Computed values

compound	space group	case	theory	remark	result	measured
Ba5ZnIn2 intermetallic	Pbam, orthorhombic	(010) face, slab thickness = 14.1 Å	r²SCAN	-	surface energy γ 0.32 J/m^2	-
zinc(II) selenide (ZnSe)	R3m, rhombohedral	(11-20) face, slab thickness = 8.0 Å	optB88-vdW	doubtful: it includes the strain energy of another functional's geometry	surface energy γ 0.53 J/m^2	ZnSe (F-43m): surface energy = 0.6 J/m² ((110) face, fracture energy, fracture experiments)
Ba2IrBiN	P4/mmm	Sb substituting for Ir, 1 in 6	PBEsol	-	D(E) averaged from about 0.4 eV below to about 0.4 eV above E_F 0.448 states/eV per atom	-
SrZn2F6 (strontium zinc fluoride)	P-31m, trigonal	(11-20) face, slab thickness = 10.6 Å	r²SCAN	-	surface energy γ 0.63 J/m^2	-